Compound  Space group  Case  Method  Calculated minimum vertical band gap [eV]  experiment
RbKCdO2  I4mm, No. 107  -  DFT-HSE06  2.991  -
Na5InO4  Pmmn  (010) surface, 11.4 Å film  DFT-HSE06  2.654  -
Ga4AlAs5  Cm  (010) surface, 4.0 Å film  DFT-r2SCAN  2.117  Al0.2Ga0.8As (alloy, F-43m): band gap 1.7 eV (film, host layers of quantum well solar cell)
CuPt-ordered Ga2PAs (11-20)  -  3.9 Å film  HSEsol  2.667  GaP0.5As0.5 (alloy, F-43m): smallest direct gap 2.04 eV (polycrystal, 1e+17 carriers per cm³, 300 K, electroreflectance)